DFT results

Calculations on a free-standing (100) slab of polar orthorhombic (Pca21) ZrO2 with 6 cation layers (polar axis c, with 1 × (3 O replaced by 2 N) on each face per 26 Å² cell) with r2SCAN+rVV10 (remark: not checked against measurements) yield a diagonal component of the surface stress tensor along the 5.06 Å cell edge (tension positive) of -2.69 N/m, a surface stress τ transverse to the 5.06 Å unit-cell edge (τ > 0 tensile) of -1.60 N/m and a shear surface stress abs(f12) (axis 1 along the 5.06 Å lattice vector) of 4.55 N/m.

Calculations on a free-standing (010) slab of polar orthorhombic (Pca21) Hf0.5Zr0.5O2 with 7 cation layers (polar axis c, Hf and Zr in alternate planes, bare) with r2SCAN+rVV10 (remark: not checked against measurements) yield a diagonal component of the surface stress tensor along the 5.06 Å cell edge (tension positive) of 0.47 N/m, a surface stress τ transverse to the 5.06 Å unit-cell edge (τ > 0 tensile) of 3.80 N/m and a shear surface stress abs(f12) (axis 1 along the 5.06 Å lattice vector) of 3.05 N/m.